Simulation summary

* single Mo atom adsorbed on Cu(100) at a biaxial strain of −3%: RPBE (remark: the same calculation in r2SCAN+rVV10 missed its lab check on metal adatoms) adsorption energy referenced to the isolated gas-phase atom (negative if bound) -2.187 eV
* single Mo adatom on Ru(0001) with Cu in a quarter of its top layer: PBEsol (remark: the same calculation in r2SCAN+rVV10 missed its lab check on metal adatoms; the added element's arrangement is assumed) adsorption energy referenced to the isolated gas-phase atom (negative if bound) -6.262 eV
* a single Cu adatom on one layer of pseudomorphic Ti on Ta(110): r²SCAN+rVV10 (remark: this method missed its lab check on metal adatoms; the added element's arrangement is assumed) adsorption energy referenced to the isolated gas-phase atom (negative if bound) -3.697 eV
* isolated Mo adatom on 1 ML pseudomorphic Ag/Mo(110): RPBE (remark: the same calculation in r2SCAN+rVV10 missed its lab check on metal adatoms; the clean slab's structure differs between functionals; the added element's arrangement is assumed) adsorption energy referenced to the isolated gas-phase atom (negative if bound) -1.659 eV